When the band of the Si-C stretch of CH3 bonded to Si (one mode per cell) at the reacting site after the step SiHMe3 → SiMe3* + H* on clean Ru(0001) surface (1.0 nm² surface cell) is calculated with PBEsol (remark: such values missed their lab check in r2SCAN+rVV10; the product may have lower forms), the harmonic frequency is 656 cm^-1.
We ran ωB97M-V/C-PCM//B3LYP-D4 on the oxidative attack of peracetic acid on the Ge–Si bond of Ge(OH)F2–SiH3 (a cluster mimicking SiGe) in aqueous medium (3 extra explicit H2O, [etchant] = 1 M, multistep oxidation pathway) (remark: this method missed its lab check; the change with temperature is unreliable; B3LYP-D4 and ωB97M-V disagree, so the saddle may be misplaced; ωB97M-V's barriers for Ge and SiGe are far above those from measured etch rates) and found that its log10 k (Eyring, per bond, k in s⁻¹, 80 °C, 1 M etchant) is 3.1.
We ran r2SCAN on an H atom (neighbours In at 1.91 Å (which has 5 O), In at 2.01 Å (5 O), In at 2.43 Å (6 O); nearest O at 2.50 and 2.55 Å; H at 2.17 Å) at an O vacancy holding two H (charge 0; as two H on metals; the missing O was bonded to 2 In and 1 Ga; nearest metals Ga at 2.0 Å, In at 2.0 Å, In at 2.2 Å, Ga at 3.2 Å and Ga at 3.4 Å) in amorphous In-Ga-Zn oxide (In:Ga:Zn = 3:2:1) (remark: such values missed their lab check, which had only other elements; a learned potential made the glass) and found that its ²H quadrupolar coupling constant (C_Q) is 0.047 MHz and its η (EFG) is 0.27.
When Sb/Al(111) (single adatom, B step, triangular microfacet) is calculated with PBEsol (remark: not checked against measurements), the E_ads at the step foot (vs. free atom, negative = bound) is -3.842 eV.